Simulation summary

| Formula | Symmetry | Functional | Magnetic moment [μB per atom] |
|---|---|---|---|
| Co₂Zr₉S₆ | P-62m | r2SCAN meta-GGA | 0.00 |
| AuReN₂ | P6₃/mmc | DFT (PBEsol) | 0.00 |
| Rb2KBiO3 | P213 | HSE06 hybrid DFT | 0.00 |
| CaTe₂O₅ | P2₁/c | r2SCAN meta-GGA | 0.00 |
| Ti₂TaGe₂C₂ | P-3m1 | r2SCAN meta-GGA | 0.00 |
| K₂NaMoO₅ | Pbcm | r2SCAN+U | 0.00 |
| Zr₅SiBi₃ | P6₃/mcm | r2SCAN meta-GGA | 0.00 |
| NaNpO4 | Cmmm | r2SCAN meta-GGA | 0.00 |